Calculated properties

Q: What does DFT-r2SCAN give for Sr2AuIn3 (Cm)?
A: The min. internuclear distance is 2.824 angstrom.

Q: What does DFT-HSE06 give for a (100) slab of Au3Pd8 (≈8-Å-thick layer, film plane {510} in the underlying cubic frame, outermost Pd exchanged for Pt)?
A: The mean density of states in a window of roughly ±0.2 eV centred on E_F is 0.627 states/eV per atom.

Task: estimate the DFT (LDA) result for the (0001) surface of MgNi2Cu3 (R-3m) (12.5 Å film) (remark: doubtful).
Answer: mean density of states in a window of roughly ±0.2 eV centred on E_F 0.722 states/eV per atom

Task: estimate the rMS-RPBEl result for MoPtSe6V (Cm, monoclinic) (remark: doubtful: it includes the strain energy of another functional's geometry).
Answer: formation energy per atom -0.42 eV/atom

Task: estimate the DFT-HSE06 result for the (110) surface of CoFe (Pm-3m) (5.9 Å film).
Answer: electron work function 4.79 eV

Task: estimate the DFT-r2SCAN result for the (110) facet of Au4Rh (I4/m, tetragonal) (13.5-Å-thick slab).
Answer: surface energy 1.30 J/m^2

Task: estimate the BLYP result for the (010) facet of MoO5V (Cm, monoclinic) (9.3-Å-thick slab).
Answer: electron work function 4.76 eV

Q: What does evGW@r2SCAN give for Mn3O6W (R3, rhombohedral)?
A: The theoretical widest gap in the density of states around E_F is 4.053 eV and the theoretical gap between the highest occupied and lowest unoccupied levels is 4.053 eV.

Task: estimate the r2SCAN+SOC result for Cd2InNaS4 (I-42m, tetragonal).
Answer: conduction-band effective mass 0.21 m_0

Q: What does HSE06+D3(BJ) give for neutral Ga on the Al site (GaAl) in AlGaSSe (P-3m1, trigonal) (supercell size: 32 atoms, reference: pure elements) (remark: doubtful: it includes the strain energy of another functional's geometry)?
A: The formation energy is 0.22 eV.

Q: What does DFT-HSE06 give for ordered Mg0.5Cd0.5S (Pmc2_1, orthorhombic)?
A: The formation energy per atom is -1.18 eV/atom.

Task: estimate the r2SCAN+rVV10 result for BaFe2H6 (P6/mmm).
Answer: net spin moment 0.57 μB/atom

Task: estimate the MACE-MPA-0 (machine-learned potential) result for AlCo2IrY2 (C2/m, monoclinic).
Answer: B_0 119 GPa

Task: estimate the ωB97X result for P incorporated on the O sublattice (PO) (site 2 of 3) in O8Sn3Sr2 (C2/m, monoclinic) (1 in every 16 substituted).
Answer: theoretical widest gap in the density of states around E_F 6.520 eV, theoretical gap between the highest occupied and lowest unoccupied levels 6.520 eV, total spin moment per cell 1 Bohr magnetons and largest on-site spin moment 0.379 Bohr magnetons

Q: What does PBEsol+DMFT give for K incorporated on the Cs sublattice (KCs) (8-fold site) in Cs3H5Mn (I4/mcm, tetragonal) (1 in every 12 substituted)?
A: The max. long-lived d moment (PM state) is 4.724 Bohr magnetons and the largest instantaneous d-shell magnetic moment is 4.754 Bohr magnetons.

Q: What does SevenNet-0 (machine-learned potential) give for the (11-20) surface of Au3Zn (P-6m2) (7.3 Å film)?
A: The surface energy is 0.73 J/m^2.